Formula	Space group	System	Functional	Stored elastic energy at 1% elongation [meV per atom]	Stored elastic energy at 2.5% elongation [meV per atom]	Stored elastic energy at 5% elongation [meV per atom]	Stored elastic energy at 7.5% elongation [meV per atom]	Stored elastic energy at 10% elongation [meV per atom]	Stored elastic energy at 12.5% elongation [meV per atom]
MoP	P-6m2	WC-type structure, in tension along [0001], other stresses relaxed	r²SCAN	1.9	11.4	44.0	94.7	158.2	227.9